crystal  symmetry  functional  theoretical excess of the least direct gap over the band gap in TASK [eV]
Mg2CdZnO4  I-42m, no. 121  TASK  0.00
C6O3N6  P21/c  TASK  0.01
TiSn4O10  P-1  TASK  0.22
huntite-type YGa3(BO3)4  -  TASK  0.16
In2Ga4O9  P-3c1  TASK  0.06
BaLa2PdO5  P4/mbm, no. 127  TASK  0.05
AgCuHgGeTe4  I-4, no. 82  TASK  0.00
Al2GeSe  I-42d, no. 122  TASK  0.22